{"formula": "Y5Sn3C", "sg": "P63/mcm", "xc": "r2SCAN", "energy of formation [eV per atom]": -0.82}
{"formula": "Ti4GaC2Bi", "sg": "P-6m2", "xc": "r2SCAN", "energy of formation [eV per atom]": -0.70}
{"formula": "Mn4Pd5Cu", "sg": "Pmmm", "xc": "r2SCAN", "energy of formation [eV per atom]": -0.48}
{"formula": "Y3GaO", "sg": "Cmcm", "xc": "r2SCAN", "energy of formation [eV per atom]": -1.58}
{"formula": "CaZn2Ga2", "sg": "I4/mmm", "xc": "r2SCAN", "energy of formation [eV per atom]": -0.37}
{"formula": "CsRuP4O12", "sg": "P21", "xc": "r2SCAN", "energy of formation [eV per atom]": -2.14}
{"formula": "TiV6Mn2", "sg": "C2/m", "xc": "r2SCAN", "energy of formation [eV per atom]": -0.07}
{"formula": "ZrSnS2", "sg": "P63/mmc", "xc": "r2SCAN", "energy of formation [eV per atom]": -1.21}
{"formula": "Li3Hg2Tl", "sg": "P4/mmm", "xc": "r2SCAN", "energy of formation [eV per atom]": -0.34}
{"formula": "Y2NiP2", "sg": "P63/mmc", "xc": "r2SCAN", "energy of formation [eV per atom]": -1.53}
{"formula": "C11H11CuN3O8", "sg": "P-1", "xc": "r2SCAN+rVV10", "energy of formation [eV per atom]": -0.42}
{"formula": "Ti4C3", "sg": "R-3m", "xc": "r2SCAN", "energy of formation [eV per atom]": -0.89}
{"formula": "Sr2NdCu2GaO7", "sg": "Ima2", "xc": "r2SCAN", "energy of formation [eV per atom]": -2.33}
{"formula": "HfMn3P2", "sg": "C2/m", "xc": "r2SCAN", "energy of formation [eV per atom]": -0.72}
{"formula": "LiAcCd2O4", "sg": "Cmcm", "xc": "r2SCAN", "energy of formation [eV per atom]": -2.09}
{"formula": "Ca3Ag3AsP2", "sg": "P-62m", "xc": "r2SCAN", "energy of formation [eV per atom]": -0.89}
{"formula": "Sr2Au3", "sg": "Cmcm", "xc": "r2SCAN", "energy of formation [eV per atom]": -0.80}
{"formula": "Nb6NiRh", "sg": "Pm-3", "xc": "r2SCAN", "energy of formation [eV per atom]": -0.19}
{"formula": "Y2ScSnC", "sg": "P4/mmm", "xc": "r2SCAN", "energy of formation [eV per atom]": -0.80}
{"formula": "Nb2RhAu2", "sg": "Immm", "xc": "r2SCAN", "energy of formation [eV per atom]": -0.26}
{"formula": "LaYFe4", "sg": "F-43m", "xc": "r2SCAN", "energy of formation [eV per atom]": 0.14}
{"formula": "LaPd2In", "sg": "Pmma", "xc": "r2SCAN", "energy of formation [eV per atom]": -0.83}
{"formula": "V3SiS6", "sg": "P63/mcm", "xc": "r2SCAN", "energy of formation [eV per atom]": -0.91}
{"formula": "Ti4Rh5Zn", "sg": "P4/mmm", "xc": "r2SCAN", "energy of formation [eV per atom]": -0.79}